Q: What does hybrid DFT (HSE06) give for tetragonal intermetallic SrRhSn(100) surface [#129] (d_slab = 9.0 Å)?
A: The density of states within about 0.2 eV of the Fermi energy is 0.338 states/eV per atom.

Task: estimate the rev-vdW-DF2 result for Sc3Ru2IrAl3 [P-62m].
Answer: density of states within about 0.2 eV of the Fermi energy 0.726 states/eV per atom

Q: What does DFT-PBEsol give for YCu4Al2 [I4/mmm]?
A: The lowest zone-center optical phonon frequency (negative if imaginary) is 114.4 cm⁻¹.

Task: estimate the r²SCAN+rVV10 result for rhombohedral intermetallic BaPb3(0001) surface [#166] (d_slab = 22.6 Å).
Answer: density of states within about 0.2 eV of the Fermi energy 0.455 states/eV per atom